Computed values

Within rev-vdW-DF2, CF$_{3}$C(O)CC(CF$_{3}$)O adsorbed on the Ir (100) facet is found to have a q$_{Bader}$(ads) of -1.21 e, a work-function difference between the surface with and without the adsorbate, one adsorbate per 1.86 nm² of 0.14 eV and a maximum harmonic vibrational wavenumber of the adsorbate of 1466 cm⁻¹.